Simulation summary

| crystal | space group | system | method | remark | result |
|---|---|---|---|---|---|
| the reaction N2O* → NO* + N* on Rh(111) precovered with 6.0 Cl per nm² | - | 1.01 nm² cell | RPBE//rev-vdW-DF2 | not checked against measurements | reaction energy E_rxn, non-interacting separate adsorbates -0.51 eV |
| wurtzite GaN | - | substitutional S on the N site complexed with substitutional Mn on the Ga site, net spin moment: 4 μB for charge +1, 5 μB for charge 0, metastable defect configuration for charge +1 | HSE06 | the carrier changes its orbital on the way; such barriers missed their lab check, and real ones can be far lower | classical activation energy for electron capture at charge +1, from the CC diagram 0.59 eV; non-radiative electron-capture barrier by Marcus theory, starting from charge state +1 0.64 eV; Marcus barrier for hole capture in charge state 0 0.08 eV |
| bixbyite In2O3 | #206 | substitutional Fe on the In site, S6-symmetric In site, charge +1, 4 unpaired electrons, free-carrier scattering excluded | r2SCAN + T-matrix and Boltzmann transport | this method missed its lab check on dopants that give free carriers; the defect's scattering is probably a little low; leaves out scattering by the defect's spin or reorientation; the change in the bonds probably reaches beyond the atoms calculated | κ_L at room temperature with 1 × 10¹⁷ defects/cm³ 13.4 W/(m K); phononic thermal conductivity at room temperature with 1 × 10¹⁸ defects per cubic centimeter 13.4 W/(m K); lattice thermal conductivity at room temperature for a defect concentration of 1 × 10¹⁹ cm⁻³ 13.3 W/(m K); κ_ph (T = 300 K, N_def = 1 × 10²⁰ cm⁻³) 12.1 W/(m K); κ_L at room temperature with 1 × 10²¹ defects/cm³ 8.13 W/(m K) |
| Ni2Al3 | #164 | Pd diffusion by exchange with a vacancy, substituting for Al, as a complex with a vacant Al site | RPBE on r2SCAN geometries | not checked against measurements; the host rearranges differently round the pair and the lone vacancy; in the lowest pair an atom of Ni has filled the Al vacancy and left its own site empty | solute–vacancy binding enthalpy at 0 K (positive when the pair is bound) 0.33 eV |
| a single Co adatom on Cu(100) with Ga in a quarter of its top layer | - | - | RPBE | not checked against measurements; the added element's arrangement is assumed | adatom migration barrier for hopping in the most favourable direction 0.624 eV; energy barrier for the exchange mechanism with a surface atom 0.423 eV |
| hydroxylated α-cristobalite SiO2(101) (single silanols, 4.9 OH/nm²) | - | band of the O-H stretch of weakly hydrogen-bonded OH bonded to Si (the higher in wavenumber of 2 such; 2 modes per cell) at the reacting site before the step O-H* + GaMe3 → O-GaMe2* + CH4, simulation cell of 1.6 nm² | rev-vdW-DF2 | - | average length of the stretching bonds 0.976 Å |
| decomposition of surface-bound CH3CH(CH3)OH to surface-bound CH3CH(CH3)O and H on Ru(0001) with 9.8 coadsorbed CO per nm² | - | A = 1.02 nm² | harmonic transition-state theory on rev-vdW-DF2 | this method missed its lab check on clean surfaces' barriers; the barrier may be too high, as the path starts above the reactants' lowest state; any barrier to entering the layer is left out; may be too fast, as any rise to the separated fragments isn't counted | log10 of the reactive sticking probability at 300 °C, assuming no blocking by the layer -3.9 |
| layered hexagonal (held flat) Al0.67Sc0.33N with C on 2.08% of the anion sites and O on 2.08% of the anion sites | - | fully relaxed, single Al32Sc16CN46O SQS | PBEsol | not checked against measurements | a-axis length 3.431 Å; c-axis length 4.291 Å |
| (2×1) phase of H on Ge(100) with all dimers doubly occupied (one H per dimer atom) | - | ordered monolayer of the alkene C13H26O (Ge-H* + R-CH=CH2 → Ge-CH2CH2R*, R = 11-hydroxyundecyl), areal density 3.13 nm⁻², 1-molecule supercell | r2SCAN+rVV10 on rev-vdW-DF2 geometries | not checked against measurements | average reaction energy per adsorbate (uncoated surface and gas as reference, negative = favourable) -2.46 eV |
| Cl on Mo3Si(110), Si-terminated and precovered with 5.9 Si adatoms/nm² | - | A = 1.35 nm² | rev-vdW-DF2 | - | net charge of the adsorbed species by Bader analysis -0.73 e; Δφ on adsorption 0.28 eV; harmonic ν_max of the adsorbate 304 cm⁻¹ |
| CH2(ads) on Mo(110) with an initial EtCp coverage of 2.3 per nm² | - | A = 1.75 nm² | r2SCAN+rVV10//rev-vdW-DF2 | the same calculation in rev-vdW-DF2 missed its lab check on clean surfaces | formation energy ΔE_f with respect to gaseous CH4 and H2 0.26 eV |
| vapor-phase conversion of Pt(CH2CHCH2)2 into PtH(CH2CHCH2)2(OH) via H2O oxidative addition | - | - | CCSD(T)//ωB97X-D3(BJ) | the same calculation in ωB97M-V missed its lab check on transition metals' reaction enthalpies; the path may end in a higher isomer of the product | enthalpy of reaction at 298 K 113.1 kJ/mol |
| ligand-exchange equilibrium [Zr(OH)2(H2O)6]²⁺ + C2H6O2 ⇌ [Zr(C2H5O2)(OH)(H2O)5]²⁺ + 2 H2O in water | - | ligand, in any protonation state: ethylene glycol | ωB97M-V/SMD//B3LYP-D4 with no outer waters | not checked against measurements, and ωB97M-V/SMD's mean absolute error on binding constants is 9.3 log units | log K at 25 °C 1.3; Δ_rG⦵(25 °C) -7.4 kJ/mol |
| polar Pca2₁ ZrO2 containing Ga on 6.25% of cation sites together with compensating O-site vacancies on 1.56% of O sites | - | ε = -3% (biaxial), (001) film, Zr30Ga2O63 SQS supercell, uniform P reversal, spacer and polar layers trading places | r²SCAN | not checked against measurements | ferroelectric switching barrier 39.7 meV per formula unit; total energy change on polarization reversal with the dopant configuration frozen 32.1 meV per formula unit; spontaneous polarization P_s (half the switched charge along c) 51.4 μC/cm2 |
| bare aluminum (111) substrate | - | band of the C-C stretch of CH bonded to two C and Ru (the lower in wavenumber of 2 such; one mode per cell) at the reacting site after the step RuCp2 → Ru(C5H5)* + C5H5*, simulation cell of 1.1 nm² | PBEsol | not checked against measurements; the product may have lower forms | infrared intensity I_⊥ (per cell, field perpendicular to the surface plane) 3.6 km/mol |
| the reaction Si3H8* → SiH3SiH2* + SiH3* on Si-terminated tetragonal MoSi2(112) precovered with 8.1 Cl per nm² | - | 1.24 nm² cell | harmonic transition-state theory on r2SCAN+rVV10//rev-vdW-DF2 | the same calculation in rev-vdW-DF2 missed its lab check on clean surfaces' barriers; the layer has a lower arrangement that the search missed; the surface itself rearranges; the layer rearranges into a higher form than its reference, and a lower one may exist; may include a further rebuilding of the surface; DFT didn't follow the whole path | log10 of the reactive sticking probability at 300 °C, assuming no blocking by the layer -27.0 |
| elementary step cyclo[C(CH2)CHCHCHCH]* → cyclo[C(CH)CHCHCHCH]* + H* on the Ir(100) surface | - | - | optB88-vdW//rev-vdW-DF2 | the same calculation in rev-vdW-DF2 missed its lab check | activation energy from the adsorbed reactant 0.91 eV; transition-state energy referenced to the vapor-phase reactant -3.24 eV |
| Ga-Zn-O in the amorphous phase (Ga:Zn at. ratio 1:5) | - | O atom (bonded to 4 Zn; 3.09 Å from the defect) at an O vacancy holding one H (charge +1; as H on metal; the missing O was bonded to 4 Zn; nearest metals Zn at 1.8 Å, Zn at 1.9 Å, Zn at 2.6 Å, Zn at 2.7 Å and Zn at 3.1 Å) | LAK on r2SCAN geometries | such values missed their lab check; a learned potential made the glass | C_Q(¹⁷O) -2.53 MHz |
| reaction of Ta(OH)2F3 with H2O to form Ta(OH)3F2 and HF in the gas phase | - | - | ωB97X-D3(BJ) | - | Ta-O bond length in the first product (bond formed by the reaction) 1.91 Å; Mayer bond index for the Ta-O bond formed in the first product 1.15; Hirshfeld charge q(Ta) in the first product 0.92 e; new H–F bond length in the second product 0.93 Å; Mayer's bond order for the new hydrogen-fluorine bond in the second-listed product 0.97 |
| H3PO4-assisted hydrolysis of the Si–N bond in the silicon nitride cluster model Si(NH2)2F-NHSiH3 in aqueous solution | - | 3 added explicit waters, c(etchant) = 1 mol/L, associative path instead of the lowest path located | r2SCAN-D4/SMD//B3LYP-D4 | this method missed its lab check; ωB97M-V's Si-N barriers are far below those from measured etch rates | activation free energy at 25 °C (largest rise from the reactants or any earlier minimum) 63.7 kJ/mol |
| Ga-Zn-O in the amorphous phase (Ga:Zn at. ratio 1:2) | - | O atom (bonded to 1 Ga and 2 Zn; 2.47 Å from the defect) at interstitial H (charge -1; as H on metal; nearest metals Zn at 1.6 Å, Zn at 1.7 Å, Zn at 2.0 Å, Zn at 2.7 Å and Zn at 3.4 Å) | r²SCAN | not checked against measurements; a learned potential made the glass; usually not the lowest form at this charge; without the cell's charged background, about 0.2 eV higher per unit of positive charge; with the core hole its sign may differ | initial-state contribution to the O 1s binding energy shift from the average over O atoms in the defect-free film -0.70 eV; defect-induced initial-state shift in the O 1s binding energy of the same atom -0.30 eV |
| In-Ga-Zn oxide (amorphous, 2:1:3 metal atomic ratio) | - | O atom (bonded to 1 In and 3 Zn; to 2 In and 2 Zn without the defect; 2.82 Å from the defect) at interstitial H (charge -1; as a hydroxyl; nearest metals Zn at 2.5 Å, Zn at 2.6 Å, In at 2.8 Å, Ga at 3.0 Å and In at 3.2 Å) | HSE06 on r2SCAN geometries | such values missed their lab check; a learned potential made the glass; it may ionize in a larger cell; metals trap two of the electrons, and in HSE06 such forms are almost never as stable as charge +1; includes a lasting rearrangement of the glass; the sign means little, as η is near 1 | C_Q(¹⁷O) -1.47 MHz |
| HfN | Fm-3m | cleavage on the (111) plane, with a stepped cut in a cell of 3.20 × 5.54 Å | r2SCAN+rVV10 on r2SCAN geometries | not checked against measurements; r2SCAN probably overstates the clean faces' magnetism | relaxed work of separation W_sep for the lowest-energy structure found with r2SCAN (both surfaces combined) 5.74 J/m² |
| HfZrO4 | #7 | H interstitial defect complexed with substitutional Ta on the Hf site, N↑ − N↓ equivalent to 0 μB at q = -2 and 1 μB at q = -3 | HISS | such values missed their lab check | ΔE_rel at q = -2, initial geometry q = -3 0.87 eV; Huang–Rhys factor S for relaxation in charge state -2 from the geometry of charge state -3 23; 1D effective phonon energy ħΩ, charge -2, -2/-3 CCD 29 meV; ΔE_rel at q = -3, initial geometry q = -2 0.80 eV; Huang–Rhys factor S for relaxation in charge state -3 from the geometry of charge state -2 21; 1D effective phonon energy ħΩ, charge -3, -2/-3 CCD 29 meV |